First-principles data

Calculations on the (10-11) surface of rhombohedral elemental bismuth (R-3m) (slab thickness = 7.6 Å) with LDA (VWN) (remark: doubtful) yield a density of states within about 0.2 eV of the Fermi level of 0.192 states/eV per atom.
With AM05, we obtain for the (10-11) surface of hexagonal LaCu2 (P6/mmm) (slab thickness = 5.3 Å) a density of states within about 0.2 eV of the Fermi level of 0.785 states/eV per atom.
Calculations on orthorhombic W3GeSi5 (Fmm2) with DFT (PBE) yield a density of states within about 0.2 eV of the Fermi level of 0.110 states/eV per atom.
With WC, we obtain for the (10-10) surface of trigonal Ni2Ge3 (P-3m1) (slab thickness = 3.5 Å) a density of states within about 0.2 eV of the Fermi level of 0.842 states/eV per atom.
Calculations on the (11-20) surface of rhombohedral CuGaTe2 (copper gallium ditelluride) (R-3m) (slab thickness = 8.1 Å) with r2SCAN meta-GGA yield a density of states within about 0.2 eV of the Fermi level of 0.418 states/eV per atom.
With DFT (PBEsol), we obtain for the (101) surface of tetragonal ZrGeSb (P4/nmm) (slab thickness = 13.8 Å) a density of states within about 0.2 eV of the Fermi level of 0.360 states/eV per atom.
With DFT (PBEsol), we obtain for a (11-20) surface slab of NbN (niobium(III) nitride) (thickness ~7 Å, Ta replacing the outermost Nb atoms) a density of states within about 0.2 eV of the Fermi level of 0.553 states/eV per atom.
Calculations on the (100) surface of orthorhombic Ti2CN (Pmmn) (slab thickness = 7.5 Å) with DFT (PBEsol) yield a density of states within about 0.2 eV of the Fermi level of 0.346 states/eV per atom.
With DFT-LDA, we obtain for the (100) surface of HfCoNiSi2 (I-4m2) (3.7 Å film) a density of states within about 0.2 eV of the Fermi level of 0.579 states/eV per atom.
With DFT-LDA, we obtain for the (100) surface of CoFe (Cmmm) (8.3 Å film) a density of states within about 0.2 eV of the Fermi level of 1.149 states/eV per atom, a spin polarisation near the Fermi level of -61.26 % and a largest spin moment on one atom of 2.768 μB.
Calculations on the (001) surface of Na (Pm-3n) (7.5 Å film) with PW91 yield a density of states within about 0.2 eV of the Fermi level of 0.430 states/eV per atom.
With r2SCAN meta-GGA, we obtain for the (100) surface of orthorhombic HfWO4 (Cmmm) (slab thickness = 13.5 Å) a density of states within about 0.2 eV of the Fermi level of 0.304 states/eV per atom.
With DFT (PBE), we obtain for trigonal BaCd2SbBi (P3m1) (remark: doubtful) a density of states within about 0.2 eV of the Fermi level of 0.064 states/eV per atom.
Calculations on the (001) surface of orthorhombic Co2Ni2Cu (Immm) (slab thickness = 12.4 Å) with DFT (PBEsol) yield a density of states within about 0.2 eV of the Fermi level of 1.135 states/eV per atom, a spin polarisation near the Fermi level of -73.78 % and a largest spin moment on one atom of 1.845 μB.
Calculations on trigonal TiMoN2 (P-3m1) with DFT (PBEsol) yield a density of states within about 0.2 eV of the Fermi level of 0.268 states/eV per atom, a mean Fermi velocity of 3.672 10⁵ m/s, a shear modulus (Hill average) of 228.0 GPa, a Young's modulus (Hill average) of 557.7 GPa, an elastic constant C11 of 558.7 GPa and an elastic constant C12 of 199.6 GPa.
With DFT (PBEsol), we obtain for the (100) surface of RhTe2 (Pnnm) (5.4 Å film) a density of states within about 0.2 eV of the Fermi level of 0.781 states/eV per atom.
Calculations on the (100) surface of MnP-type palladium monosilicide (Pnma) (slab thickness = 5.5 Å) with r2SCAN meta-GGA (remark: doubtful) yield a density of states within about 0.2 eV of the Fermi level of 0.391 states/eV per atom.
With DFT (PBEsol), we obtain for the (100) surface of α-tungsten diphosphide (slab thickness = 7.4 Å) a density of states within about 0.2 eV of the Fermi level of 0.508 states/eV per atom.
With DFT (PBEsol), we obtain for a (111) surface slab of Co (cobalt metal) (thickness ≈ 8 Å) a density of states within about 0.2 eV of the Fermi level of 0.756 states/eV per atom, a spin polarisation near the Fermi level of -60.69 % and a largest spin moment on one atom of 1.777 μB.
With DFT (PBEsol), we obtain for the (110) surface of B2 TiRu (Pm-3m) (10.8 Å film) a density of states within about 0.2 eV of the Fermi level of 0.677 states/eV per atom.
With DFT (PBEsol), we obtain for the (10-10) surface of 1T-nickel ditelluride (P-3m1) (slab thickness = 10.0 Å) (remark: doubtful) a density of states within about 0.2 eV of the Fermi level of 0.496 states/eV per atom.
Calculations on monoclinic HfZrN2 (C2/m) with DFT (PBE) yield a density of states within about 0.2 eV of the Fermi level of 0.262 states/eV per atom.
With DFT (PBEsol), we obtain for the (110) surface of tetragonal Ru2IrNi2Al5 (P4mm) (slab thickness = 8.4 Å) a density of states within about 0.2 eV of the Fermi level of 0.616 states/eV per atom.
Calculations on the (11-20) surface of PdCoO2 delafossite (slab thickness = 4.2 Å) with r2SCAN meta-GGA yield a density of states within about 0.2 eV of the Fermi level of 0.580 states/eV per atom.
Calculations on the (010) surface of Pt2GeSi (P21/m) (3.7 Å film) with DFT (PBE) yield a density of states within about 0.2 eV of the Fermi level of 0.562 states/eV per atom.
With DFT (PBEsol), we obtain for a (111) surface slab of Ag (metallic silver) (thickness ~10 Å, Au replacing the outermost Ag atoms) (remark: doubtful) a density of states within about 0.2 eV of the Fermi level of 0.291 states/eV per atom.
Calculations on monoclinic CaSb2 (calcium diantimonide) (P2_1/m) with r2SCAN meta-GGA yield a density of states within about 0.2 eV of the Fermi level of 0.161 states/eV per atom.
With rSCAN, we obtain for WAlAs (I4mm) a density of states within about 0.2 eV of the Fermi level of 0.121 states/eV per atom.
Calculations on the (11-20) surface of rhombohedral GeSnC2 (R3m) (slab thickness = 3.4 Å) with DFT (PBE) yield a density of states within about 0.2 eV of the Fermi level of 0.404 states/eV per atom.
With DFT (PBE), we obtain for the (110) surface of tetragonal Ni3Cu2Al5 (P4/mmm) (slab thickness = 6.2 Å) a density of states within about 0.2 eV of the Fermi level of 0.482 states/eV per atom.
With DFT (PBEsol), we obtain for the (001) surface of tetragonal MnFeAl2Sn2 (P-4m2) (slab thickness = 17.9 Å) a density of states within about 0.2 eV of the Fermi level of 0.704 states/eV per atom, a spin polarisation near the Fermi level of -55.56 % and a largest spin moment on one atom of 2.158 μB.
Calculations on tetragonal Ta2Si (ditantalum silicide) (I4/mcm) with DFT (PBE) yield a density of states within about 0.2 eV of the Fermi level of 0.557 states/eV per atom.